Computed values

crystal	space group	system	theory	remark	result
H2 adsorbed on Ni-terminated δ-Ni2Si(100) (axes b < a < c) precovered with 13.4 Si per nm²	-	1.05 nm² cell	RPBE//rev-vdW-DF2	the same calculation in rev-vdW-DF2 missed its lab check on clean surfaces; it binds differently on the clean surface	ΔΔE_ads vs. clean surface (positive = weaker binding) 0.41 eV
SiMe3(NMe2) adsorbed on fluorinated rutile SnO2(110), with 4.7 terminal F and 4.7 bridging F per nm²	-	not dissociated, surface concentration 0.78E14 cm-2	r²SCAN+rVV10	the gap nearly closes, so it's sensitive to the cell and method; at best metastable, as a reacted form is lower in r2SCAN+rVV10	nonlocal dispersion contribution to the adsorption energy -0.48 eV
baddeleyite (ZrO₂)	-	Cᵢ defect, total magnetic moment 1 μB for q = -3 and 0 μB for q = -4, metastable configuration at q = -4	r²SCAN	one charge is never the lowest (negative U); the same atoms are lower as another defect; such values missed their lab check	relaxation energy in charge state -3, from the equilibrium geometry of charge state -4 1.31 eV; Huang–Rhys factor for lattice relaxation after the charge-state change -4 → -3, evaluated in charge state -3 52; effective phonon frequency ħΩ for charge state -3 in the -3/-4 configuration coordinate diagram 22 meV; relaxation energy in charge state -4, from the equilibrium geometry of charge state -3 1.06 eV; Huang–Rhys factor for lattice relaxation after the charge-state change -3 → -4, evaluated in charge state -4 43; effective phonon frequency ħΩ for charge state -4 in the -3/-4 configuration coordinate diagram 20 meV
B₄C	Cm, no. 8	Bi_C defect, at the 2a Wyckoff position, CN = 6 (B), d_avg = 1.74 Å, growth conditions most favourable for incorporation, Δμ(Bi) = 0 eV, Δμ(C) = -0.55 eV, zero = pure element	r²SCAN with HSE06 band edges	not converged with the cell's size; an unsure finite-size correction; not checked against measurements	formation energy at the VBM for charge state +3 6.94 eV
a shorted capacitor of polar (Pca21) Hf0.5Zr0.5O2 (001) between O-ended IrO2(100) electrodes	-	8 cation planes thick, ordered alloy, rutile IrO2 strained to fit the film, abrupt single-domain model, polarization counted from cubic fluorite, with 1/2 O removed for each outermost cation at its top interface, at the bottom electrode	spin-polarized r²SCAN+rVV10 on geometries relaxed without spin	the same calculation in r2SCAN+rVV10 missed its lab check; an electrode reconstructed; includes any change in the interface's bonding	change in electron Schottky barrier height on polarization reversal (P away from minus toward the electrode) 2.19 eV
NH₂ adsorbed on α-cristobalite SiO₂(101) with 4.9 OCH₃ per nm²	-	coverage 0.61 per nm², reacted: split into CH4N (with CH3 from the surface, unbound) and H (on O), 1 N-H bond opened	rev-vdW-DF2//r²SCAN+rVV10	not checked against measurements; other products may be lower	reactive chemisorption energy, gas-phase reference (negative = exothermic) -1.07 eV
fcc Ni	-	V_Ni–Si_Ni pair, lowest-energy structure on the migration pathway	RPBE	-	local magnetic moment on the solute atom -0.1 μ_B; difference in total spin moment between the defective and perfect supercells, M(defect) − M(perfect) -3.1 μ_B
(2×1)-reconstructed Si(001) with all other surface sites left bare	-	band of the C-H stretch of CH bonded to three Si (one mode per cell) at the reacting site before the step Cl* + H* → HCl(g) (at the two atoms of one dimer (Si-Cl and C-H)), 2.4 nm² supercell	GGA-PBEsol	not checked against measurements	infrared intensity I⊥ (per cell, field perpendicular to the surface plane) 0.2 km/mol
InGaZnO4	P2/m	Hf on In's site next to interstitial O, with its cations ordered, on the In site with 6 O neighbours at a mean 2.19 Å, net spin 1 μB at charge 0 and 0 μB at charge -1	HSE	one charge is never the lowest (negative U); such values missed their lab check	emission linewidth at 0 K for hole capture by the -1 charge state 0.47 eV
ZnCl₂ adsorbed on Ru(0001) with an Zn precoverage of 15.7 nm⁻²	-	1.02 nm² surface supercell	r²SCAN+rVV10//rev-vdW-DF2	the same calculation in rev-vdW-DF2 missed its lab check on clean surfaces	E_ads (negative if bound) -1.24 eV
As₂Se₃ glass	-	one H2O molecule, deepest energy well in a single cell, centered 2.77 Å from the closest atom of the undisturbed matrix, with a closest contact of 2.38 Å between H and Se	r²SCAN+rVV10	not checked against measurements; a learned potential made the glass	dissolution energy (referenced to the free gas, negative if favorable) -0.60 eV; ΔZPE of dissolution 0.06 eV
rhombohedral YOF	R-3m	P on Y's site	HSE	the host's gap may be too narrow	(0/-2) transition level above the valence band 5.12 eV; (0/-2) transition level below the conduction band 1.52 eV